clean (110) surface of GaAs, surface As atom (bonded to 3 Ga, and to Pt of the adsorbate; 0.2 Å below the adsorbate-free surface's top heavy atom) beside intact adsorbed Pt(MeCp)Me3, adsorbate coverage of 0.74 per nm²; HSE06 ΔSCF on r2SCAN+rVV10 geometries (remark: its lab check passed, but had no case like this; partly dissociated, with a bond stretched by over 18%; its calibration, in a metal, may not carry over); core-level As 3d5/2 binding energy (from the vacuum level of the adsorbate-free surface, calibrated to one measured line): 45.82 eV